rev-vdW-DF2 gives Mn_W+V_S defect complex in free-standing 2H-WS<sub>2</sub> single layer a thermodynamically stable charge state with the Fermi level at mid-gap of 0.00 e. rev-vdW-DF2 gives V_S + V_S (adjacent, same plane) in freestanding 1L MoS<sub>2</sub> (2H phase) a thermodynamically stable charge state with the Fermi level at mid-gap of 0.00 e. r2SCAN+rVV10 gives H_i (intralayer) in free-standing monolayer 2H-WSe<sub>2</sub> a thermodynamically stable charge state with the Fermi level at mid-gap of 1 e.